DFT results

Compound; Space group; System; Method; Remark; Result
KTlO2; R-3m, #166; Ba_{K} defect, in the growth that favours it most; r²SCAN with HSE06 band edges; further charges may be stable; formation energy with Fermi level at valence band top (charge 0) 0.41 eV
monoclinic strontium metaniobate; -; Mn_{Nb} defect, site 4e at 0.01 0.53 0.14, in the growth that favours it most; r²SCAN with HSE06 band edges; -; "formation energy with Fermi level at valence band top (charge +2) -0.25 eV; formation energy with Fermi level at valence band top (charge +1) 0.66 eV; formation energy with Fermi level at valence band top (charge 0) 1.90 eV; formation energy with Fermi level at valence band top (charge -1) 3.31 eV; formation energy with Fermi level at valence band top (charge -2) 6.59 eV; formation energy with Fermi level at valence band top (charge -3) 10.30 eV"
YAl3N4; Cm, #8; Sm_{Y} defect, in the growth that favours it most; r²SCAN with HSE06 band edges; -; "formation energy with Fermi level at valence band top (charge +2) 0.48 eV; formation energy with Fermi level at valence band top (charge +1) 0.01 eV; formation energy with Fermi level at valence band top (charge 0) 0.37 eV"
Ag2GaAlO4; P-3m1, #164; Si_{Al} defect, in equilibrium with the phases into which the crystal would decompose; r²SCAN with HSE06 band edges; further charges may be stable; formation energy with Fermi level at valence band top (charge +1) -0.02 eV
Ba5Pt2O9; P321, #150; Cl_{O} defect, site 6g at 0.18 0.49 0.03, in the growth that favours it most; r²SCAN with HSE06 band edges; -; "formation energy with Fermi level at valence band top (charge +1) 0.49 eV; formation energy with Fermi level at valence band top (charge 0) 2.12 eV"
monazite-type bismuth orthophosphate; P2_1/c, #14; Fe_{Bi} defect, in the growth that favours it most; r²SCAN with HSE06 band edges; -; "formation energy with Fermi level at valence band top (charge +1) 0.76 eV; formation energy with Fermi level at valence band top (charge 0) 1.45 eV"
MnP4; Cc; Se on P's site, site 4a at 0.2 0.25 0.44, in the growth that favours it most; r²SCAN with HSE06 band edges; further charges may be stable; formation energy with Fermi level at valence band top (charge -1) 2.79 eV
BaMoO3(SeO3); P2_1/c, #14; O_{i} defect, in the growth that favours it most; r²SCAN with HSE06 band edges; -; formation energy with Fermi level at valence band top (charge +2) 0.44 eV